First-principles data

Q: What does LDA give for Rh(Al)^0 (site 4 of 4) in Rh2Ni5Al7 intermetallic (P2/m, #10) (28-atom cell, from the pure elements) (remark: doubtful: it includes the strain energy of another functional's geometry)?
A: The defect formation energy is 2.1 eV.

Q: What does r2SCAN+D4 give for V(Ag)^0 (next to 8 Ag, 2 Al and 2 Cu) in Ag6Cu5Al intermetallic (Amm2, #38) (36-atom cell, from the pure elements)?
A: The defect formation energy is 0.6 eV.